Simulation summary

crystal & space group & theory & result \\
\hline
Ti$_3$AlN & Cmcm & DFT (r2SCAN) & net spin moment 0.00 μB per atom \\
Fe$_2$TcO$_5$ & P$\bar{3}$c1 & hybrid DFT (HSE06) & E$_{form}$ -1.66 eV per atom \\
ScAlB$_2$O$_6$ & C2/c & AFQMC on the volume (with the RPA's size correction) & AFQMC equilibrium volume 8.06 Å^3/atom; relative AFQMC correction to the equilibrium volume -0.2 %; B$_0$ (AFQMC) 238 GPa \\
Ta$_2$NbO$_8$ & P1 & DFT (r2SCAN) & E$_{form}$ -2.85 eV per atom \\
Li$_3$Mn$_4$CuP$_4$ & Pccm & hybrid DFT (HSE06) & computed lowest direct bandgap 1.12 eV \\
VNi$_5$Si$_3$ & Pnma & DFT (r2SCAN) & V/N 11.5 Å^3/atom \\
SrTeF$_6$ & I$\bar{4}$ & DFT (r2SCAN) & net spin moment 0.00 μB per atom \\
MnScInAlO$_6$ & P3m1 & DFT (r2SCAN) & calculated density 5.13 g/cm3; formation energy with respect to competing phases 37 meV atom⁻¹; cohesion energy 5.78 eV per atom \\